{"compound": "clean (110) surface of NiAl", "system": "Si atom (in C2H6ClSi; bonded to 2 C and Cl, and to Ni of the surface) of reacted SiMe2Cl2 (split into C2H6ClSi (on Al and Ni) and Cl (on Al and Ni)), adsorption density 1.08 nm⁻²", "method": "r2SCAN on r2SCAN+rVV10 geometries", "remark": "other products may be lower", "Bader charge of Si (ground state) [e]": 2.06, "Bader charge of Si (with the core hole, counting its charge) [e]": 1.10, "adsorbate's gain of Bader electrons with the core hole (which overstates the charge transfer)": 1.03}
{"compound": "clean distorted cubic TaN(100) surface with an adsorbed Mo_2 cluster", "system": "lowest-energy geometry found, no chemical reaction with the support", "method": "RPBE", "remark": "the same calculation in r2SCAN+rVV10 missed its lab check; rests on an intact structure that is metastable against reacting with the surface; a soft, vacancy-free slab, unlike the real crystal", "binding energy per atom against isolated adatoms (positive if bound) [eV]": 0.74, "energy to detach one atom as an isolated adatom [eV]": 1.47, "energy per atom relative to the bulk metal [eV]": 2.31, "binding energy per atom against free atoms (positive if bound) [eV]": 3.34}
{"compound": "H at an interstitial site in amorphous In-Ga-Zn oxide (In:Ga:Zn = 5:1:6 at. ratio)", "system": "E_F at the CBM, referenced to ½H2", "method": "HSE", "remark": "a learned potential made the glass; the activation energy is too high, to judge by measurements", "standard deviation over samples of the lowest formation energy plus long-range migration barrier (charge +1) [eV]": 0.11}
{"compound": "noncentrosymmetric orthorhombic Pca2₁ polymorph of HfO2", "system": "coherent (nucleation-free) switching via the tetragonal phase, (001) film, -2% biaxial strain", "method": "RPA@r2SCAN on r2SCAN+rVV10 geometries", "remark": "not checked against measurements", "switching barrier [meV per formula unit]": 85.4}
{"compound": "6-cation-layer unsupported (112) slab of anatase TiO2 (space group I41/amd)", "system": "substitutional NH on O sites, 1 per side per 29 Å² cell", "method": "r2SCAN+rVV10", "remark": "not checked against measurements", "surface energy (mean of both faces, relative to the crystal and free NH3 and H2O at 0 K) [J/m²]": 1.8, "energy change from the bare film (per O replaced by NH, taking up NH3 and giving off H2O, negative if favorable) [eV]": 1.098}
{"compound": "splitting of MoO2(OH)-OMoO2OH (model cluster for MoO3) at its Mo–O bond by aqueous HF with two etchant molecules taking part", "system": "1 M pre-complexed etchant, +3 explicit H2O, new metal-ligand bond forms first", "method": "ωB97M-V/SMD//B3LYP-D4", "remark": "this method missed its lab check; includes the metal's uptake of water; the metal may hold too few waters; forms with a further bridge, which can be much lower, were left out", "electronic energy of the reactant complex relative to the separated reactants [kJ/mol]": -53.4, "electronic energy of the first transition state relative to the separated reactants (Mo-F forms) [kJ/mol]": -33.6, "electronic energy of the first intermediate relative to the separated reactants (with the bond whole and a new group other than water on the metal) [kJ/mol]": -78.2, "electronic energy of the second transition state relative to the separated reactants (Mo-F forms and H transfer) [kJ/mol]": -70.7, "electronic energy of the second intermediate relative to the separated reactants (with the bond whole and a new group other than water on the metal) [kJ/mol]": -106.8, "electronic energy of the third transition state relative to the separated reactants (H transfer) [kJ/mol]": -87.0}
{"compound": "Sn(NMe2)4 adsorbed on bare Mo(110)", "system": "coverage 0.89 per nm², intact", "method": "r2SCAN+rVV10", "remark": "at best metastable, as a reacted form is lower in r2SCAN+rVV10", "deformation energy of the surface [eV]": 0.41, "deformation energy of the adsorbate [eV]": 2.42, "interaction energy of the deformed adsorbate and surface [eV]": -6.56, "nonlocal dispersion term of the adsorption energy [eV]": -1.30}
{"compound": "wet-etch step in which acid hydrolysis with H3O⁺(aq) breaks the B-O bond of B(OH)2-OSi(OH)3 (model cluster for borosilicate glass)", "system": "plus 3 explicit H2O, etchant conc. 1 M, proceeding associatively", "method": "ωB97M-V/SMD//B3LYP-D4", "remark": "this method missed its lab check; probably too high, as the hydronium must stay beside the bond", "electronic energy of the reactant complex relative to the separated reactants [kJ/mol]": -42.1, "electronic energy of the first transition state relative to the separated reactants (B-O forms) [kJ/mol]": -18.1, "electronic energy of the first intermediate relative to the separated reactants (adduct) [kJ/mol]": -25.2, "electronic energy of the second transition state relative to the separated reactants (H transfer) [kJ/mol]": -6.0, "electronic energy of the second intermediate relative to the separated reactants (adduct) [kJ/mol]": -6.7, "electronic energy of the third transition state relative to the separated reactants (B-O breaks and H transfer) [kJ/mol]": 4.6}
{"compound": "Rh(111) clean surface", "system": "reaction NMe2* + H* → HNMe2 (ligand's removal by adsorbed hydrogen; following HNMe2 → NMe2* + H*), 0.99 nm² simulation cell", "method": "r2SCAN+rVV10", "remark": "r2SCAN+rVV10's magnetism here may be an artefact", "Bader charge of the reacting N atom at the transition state [e]": -0.99, "Bader charge of the reacting H atom at the transition state [e]": 0.03}
{"compound": "gaseous borazine", "method": "ωB97M-V//ωB97X-D3(BJ)", "vertical ionization energy [eV]": 10.35, "adiabatic ionization energy [eV]": 9.95}
{"compound": "amorphous SiO2 with 4.1 OH/nm²", "system": "full inhibitor layer of FC6H4NH2 (bound by FC6H4NH2 + OH* → C6H5NF* + H2O), 1.45 nm² supercell, coverage of 3.4 molecules/nm²", "method": "r2SCAN+rVV10", "remark": "one patch of a glass that a learned potential made; the full layer is unfavourable at 200 °C and 100 Pa; the slab has a lower form; this layer may not form", "mean length of the N-Si bonds to the surface [Å]": 1.70, "mean Bader charge of a molecule's largest adsorbed fragment [e]": -0.79, "change in the cell's dipole moment from the uninhibited surface (positive if its positive end points outward) [e Å]": -0.28}
{"compound": "HfO2 (Pca2₁) doped with Ti at 6.25% of the cation sublattice", "system": "ε = -1% (biaxial), (001) film, Hf30Ti2O64 SQS supercell, uniform P reversal, oxygen moving across the cation planes via a Pbcm structure", "method": "r²SCAN", "remark": "the same calculation in r2SCAN+rVV10 missed its lab check; real films switch at far lower fields", "intrinsic coercive field from the path's steepest slope (forward) [MV/cm]": 18.3, "intrinsic coercive field from the path's steepest slope (backward) [MV/cm]": 18.3}
{"compound": "β-Si3N4(0001) with 6.0 NH2 and 6.0 NH per nm²", "system": "band of the antisymmetric N-H stretch of weakly hydrogen-bonded NH2 bonded to Si (one mode per cell) at the reacting site after the step N-MoCl4* + NH3 → N-MoCl3(NH2)* + HCl (earlier: MoCl5 binds at N-H and loses Cl as HCl; one surface proton had also moved), 1.5 nm² cell", "method": "r2SCAN+rVV10", "remark": "such values missed their lab check in r2SCAN+rVV10; the product may have lower forms; rough for a hydrogen-bonded group", "anharmonic wavenumber (Morse estimate) [cm-1]": 3409}
{"compound": "HfO2:La (Pca2₁, 6.25% cation-site substitution, 1.56% of O sites vacant for charge balance)", "system": "unstressed, one Hf30La2O63 SQS, uniform polarization inversion, polar → tetragonal → reversed polar", "method": "GGA-PBEsol", "remark": "not checked against measurements; the tetragonal structure is distorted", "switching barrier [meV per formula unit]": 63.0, "energy of the reversed state relative to the start, with the dopants left in place [meV per formula unit]": 41.4, "spontaneous polarization (half the charge switched along c) [μC/cm²]": 48.0}
{"compound": "interstitial B at the Σ3 (112)[1-10] symmetric tilt grain boundary in fluorite CoSi2", "system": "areal solute density 1/1.04 nm⁻²", "method": "RPBE", "remark": "not checked against measurements", "segregation energy from an interstitial site in bulk CoSi2 (negative if bound) (most stable site) [eV]": -1.41}
{"compound": "CH3CO on Pt(111)", "method": "rev-vdW-DF2", "remark": "this method missed its lab check", "formation energy (against CH4(g), H2O(g) and H2(g)) [eV]": 1.54}
{"compound": "pristine W(110)", "system": "surface W atom (bonded to 10 W, and to O of the adsorbate; 0.2 Å above the adsorbate-free surface's top heavy atom; one of 3 alike) beside intact adsorbed Hf(OMe)4, adsorption density 0.88 nm⁻²", "method": "r2SCAN ΔSCF on r2SCAN+rVV10 geometries", "remark": "its lab check passed, but had no case like this", "core-level W 4f7/2 binding energy (from the Fermi level, calibrated to one measured line) [eV]": 31.53, "core-level W 4f7/2 binding-energy shift (relative to the substrate's own line) [eV]": 0.14, "initial-state part of the W 4f7/2 shift (relative to the substrate's own line) [eV]": 0.31, "final-state (screening) part of the W 4f7/2 shift (relative to the substrate's own line) [eV]": -0.17}
{"compound": "wurtzite BeO", "system": "chlorine-for-oxygen substitution, optimal growth conditions for doping, Cl at -2.47 eV and O at -5.95 eV on a chemical-potential scale where the pure elements are 0", "method": "r2SCAN with HSE06 band edges", "remark": "not converged with the cell's size; not checked against measurements", "formation energy with Fermi level at valence band top (charge +1) [eV]": -1.99, "formation energy with Fermi level at valence band top (charge 0) [eV]": 6.47, "formation energy with Fermi level at valence band top (charge -1) [eV]": 14.95, "formation energy with Fermi level in mid gap [eV]": 2.80}
{"compound": "the gas-phase dissociative ionization e⁻ + AsEt2 → AsEt⁺ + C2H5 + 2 e⁻", "method": "r2SCAN-D4//ωB97X-D3(BJ)", "remark": "not checked against measurements", "thermochemical threshold energy at 0 K [eV]": 10.78}
{"compound": "amorphous In-Zn mixed oxide with a molar In-to-Zn ratio of 1:1", "system": "Zn atom (bonded to 5 O; to 4 O without the defect; 3.12 Å from the defect) at an O vacancy holding one H (charge -1; as H on metal; the missing O was bonded to 3 In and 1 Zn; nearest metals In at 1.7 Å, In at 2.3 Å, In at 2.5 Å, In at 2.5 Å and Zn at 3.5 Å)", "method": "r²SCAN", "remark": "such values missed their lab check; a learned potential made the glass; it may ionize in a larger cell; metals trap two of the electrons, and in HSE06 such forms are almost never as stable as charge +1", "quadrupole coupling C_Q of ⁶⁷Zn [MHz]": -18.5, "field-gradient asymmetry η": 0.55}
{"compound": "nitrogen incorporated in place of oxygen in an amorphous In-Ga-O network (In-to-Ga ratio of 1 to 1)", "system": "site: O, original bonds: O–Ga 1.88 Å, O–Ga 1.93 Å, O–In 2.17 Å", "method": "HSE", "remark": "a learned potential made the glass; not checked against measurements, and a related check on crystals missed; a single hole may be bound too weakly; one site in one model", "effective correlation energy U [eV]": -0.47}
{"compound": "amorphous In-Zn mixed oxide with a molar In-to-Zn ratio of 2:1", "system": "O atom (bonded to 4 In; 3.25 Å from the defect) at interstitial H (charge -1; as a hydroxyl; nearest metals Zn at 2.3 Å, Zn at 2.5 Å, In at 2.7 Å, In at 2.9 Å and In at 2.9 Å)", "method": "r²SCAN", "remark": "not checked against measurements; a learned potential made the glass; it may ionize in a larger cell; metals trap two of the electrons, and in HSE06 such forms are almost never as stable as charge +1; includes a lasting rearrangement of the glass; without the cell's charged background, about 0.2 eV higher per unit of positive charge; with the core hole its sign may differ", "initial-state O 1s binding-energy shift (relative to its element's mean in the defect-free film) [eV]": 0.18, "initial-state O 1s binding-energy shift (relative to the same atom without the defect) [eV]": 0.12}
{"compound": "decomposition of surface-bound SiI2 to surface-bound SiI and iodine adatom on Cu(111)", "method": "r2SCAN+rVV10//rev-vdW-DF2", "remark": "the same calculation in rev-vdW-DF2 missed its lab check; no saddle was found on the path", "energy of the proposed path's top above the adsorbed reactant [eV]": 0.00, "energy of the proposed path's top relative to the gas-phase reactant [eV]": -2.82}
{"compound": "bixbyite In2O3", "space_group": "No. 206", "system": "oxygen vacancy complexed with a silicon-for-indium substitution, charge +3, on the In site with 6 O at 2.13 to 2.23 Å, atom: In with 5 O at 2.10 to 2.25 Å, 2.3 Å from the defect", "method": "r2SCAN ΔSCF", "remark": "such values missed their lab check, which had only other elements", "core-level In 3d binding-energy shift (relative to the same site in the perfect crystal) [eV]": 1.56, "core-level In 3d binding-energy shift (relative to the mean over In's sites in the perfect crystal) [eV]": 1.53, "initial-state part of the In 3d shift (relative to the same site in the perfect crystal) [eV]": 1.62, "final-state (screening) part of the In 3d shift (relative to the same site in the perfect crystal) [eV]": -0.06}